DFT results

1. monoclinic NiSb2F8·6H2O (P21/c): r2SCAN+U+rVV10 hole effective mass along the b axis 15 m0, hole eff. mass (12° from [10−1]) 38 m0
2. orthorhombic CsAgF5 (Immm): r²SCAN mh* (∥ a) 0.043 m0, mh* along c 20 m0, hole effective mass along the b axis 36 m0
3. monoclinic Ga2Si2O7 (P21/c): r²SCAN hole effective mass mh* at 18° from the (100) normal 4.5 m0, effective mass of holes at 18° to the c-axis 6.5 m0, hole effective mass along the b axis 11 m0
4. orthorhombic Na3GaAs2 (Ibam): r2SCAN+rVV10 mh* along c 0.77 m0, hole effective mass along the b axis 1.6 m0, mh* (∥ a) 2.0 m0
5. Cs2GeSe4 (C2/m): r2SCAN+rVV10 hole effective mass along the b axis 0.35 m0, mh* (∥ a) 2.7 m0, out-of-plane hole effective mass (⊥ ab) 15 m0
6. trigonal RbCaLaCl6 (P-31c): r2SCAN+rVV10 mh (∥ ab) 16 m0, mh* along c 4.6 m0
7. rhombohedral SrLaAsSe (R3m): r2SCAN+rVV10 mh (∥ ab) 0.82 m0, mh* along c 0.95 m0
8. Rb3Dy3ZrS8 (R-3m): r2SCAN+rVV10 mh (∥ ab) 0.59 m0, mh* along c 11 m0